DFT results

With RPBE//r2SCAN+rVV10, we obtain for the removal of one surface atom as W(g) on F-covered W(100) at a coverage of 15.0 F atoms/nm², starting from the clean surface (periodic surface cell, 0.80 nm² in area) (remark: not checked against measurements; an upper bound; r2SCAN+rVV10's magnetism here may be an artefact) a removal energy at the easiest site found, with any ligands taken from the surface of 9.56 eV. With rev-vdW-DF2, we obtain for an ordered monolayer of the phosphonic acid C18H39O3P (R-PO(OH)2 → RPO3H* + H*, R = octadecyl, H* on a surface anion) on bare tetragonal SrTiO3(001), SrO-ended (molecular coverage 3.3 nm⁻², 1 per periodic cell) (remark: protons moved, so the layer isn't quite the equation's product; includes a rearrangement of the surface) a gauche defect count of the molecular tails of 0 per cell, a ⟨N_bonds⟩ (molecule–surface) of 5 per molecule and a mean d(O_mol–Sr_surf) of 2.66 Å.